Calculated properties

We ran r2SCAN on AlN (F-43m, No. 216) (under uniaxial tension along [100], all other stress components relaxed) (remark: past the first instability in r2SCAN) and found that its distance between the Al-N neighbours that the load stretches most (at 22.5% tensile strain) is 1.993 Å, its distance between the Al-N neighbours that the load stretches most (at 25% tensile strain) is 2.010 Å, its distance between the Al-N neighbours that the load stretches most (at 27.5% tensile strain) is 2.027 Å, its distance between the Al-N neighbours that the load stretches most (at 30% tensile strain) is 2.046 Å, its distance between the Al-N neighbours that the load stretches most (at 32.5% tensile strain) is 2.066 Å and its distance between the Al-N neighbours that the load stretches most (at 35% tensile strain) is 2.087 Å.